Simulation summary

When CHCC adsorbed on Ni/Si-terminated NiSi(111) is calculated with r2SCAN+rVV10//rev-vdW-DF2 (remark: the same calculation in rev-vdW-DF2 missed its lab check), the formation energy (against CH4(g) and H2(g)) is 4.27 eV.
When the gas-phase dissociative electron attachment e⁻ + GaH(OEt) → GaH + OEt⁻ is calculated with CCSD(T)//ωB97X-D3(BJ) (remark: not checked against measurements), the thermochemical threshold energy at 0 K is 0.70 eV.